Compound & Space group & Case & Method & Result & experiment \\
\hline
rhombohedral CdHgAsI & R3m & (112̄0)-oriented surface, film thickness 6.7 Å & DFT-LDA & valence band maximum below the vacuum level 5.47 eV & - \\
rhombohedral CsLuS₂ & R3̄m & (112̄0)-oriented surface, film thickness 4.0 Å & r²SCAN & electron affinity χ 1.82 eV & - \\
BiInBr₆ & - & 2D sheet, at an in-plane biaxial strain of +2.4% & GGA-PBEsol & unit-cell parameter a 7.176 Å; vertical height h between the lowest and highest atoms 3.155 Å & - \\
tetragonal ordered AlP₀.₅As₀.₅ & P4̄m2 & (100)-oriented surface, film thickness 6.0 Å & PBE+D3 & electron affinity χ 5.09 eV & - \\
orthorhombic TiVMn₂B₂ & Fmm2 & - & SevenNet-l3i5 (machine-learned potential) & E_mix (ref. VMnB and TiMnB, both Fmmm) -55.67 meV per atom & - \\
ZrMn4Al8 & I4/mmm & - & r²SCAN & ΔHf -0.26 eV atom⁻¹ & - \\
wurtzite gallium nitride & - & (101̄0)-oriented surface, film thickness 11.2 Å & HSE06@PBE & calculated band gap Eg 2.65 eV & bulk GaN (wurtzite, P63mc): band gap = 3.5 eV (300 K) \\
delta-zinc chloride & - & (100)-oriented surface, film thickness 9.6 Å & GGA-PBEsol & electron affinity χ 3.92 eV & - \\
orthorhombic Pt₅Al₃ & Pbam & substitutional germanium impurity at the aluminum site (Ge_Al) (next to 4 Al and 8 Pt), site fraction 1/12 & GGA-PBE & D(E) averaged from about 0.4 eV below to about 0.4 eV above EF 0.310 states/eV per atom & - \\
hexagonal LiCu₂Sn & P6₃/mmc & (101̄0)-oriented surface, film thickness 10.9 Å & PET-MAD-S 1.6 (machine-learned potential) & surface formation energy 1.52 J/m2 & - \\
monoclinic ordered In₀.₂Ga₀.₄Al₀.₄As & Cm & (010)-oriented surface, film thickness 4.1 Å & PBE+D3(BJ) & valence band maximum below the vacuum level 5.36 eV & - \\
RbTlO & P4/nmm & (100) surface, 5.1 Å film & HSE06@PBE & calculated smallest direct gap 2.403 eV & - \\
monoclinic ordered Ga₀.₇₅Al₀.₂₅As₀.₅P₀.₅ & Cm & (010)-oriented surface, film thickness 5.9 Å & HSE06@PBE & valence band maximum below the vacuum level 5.72 eV & - \\
trigonal Al₃AsSb₂ & P3m1 & neutral aluminum antisite on the antimony site (Al_Sb) (site 1 of 4), vs. pure elements, 48 atoms/cell & SevenNet-l3i5 (machine-learned potential) & E_form 1.59 eV & - \\
arsenic telluride & - & 2D sheet & LAK & electron affinity χ 3.91 eV & - \\
Hf4PtCd & C2/m & - & GGA-PBE & unit-cell parameter a 11.95 Å; length of lattice vector b 3.288 Å; c-axis lattice parameter 6.564 Å; crystallographic density Dx 13.65 g/cc; mean nearest-neighbour (NN) spacing 2.948 Å; conventional unit cell angle β 105.4 deg & - \\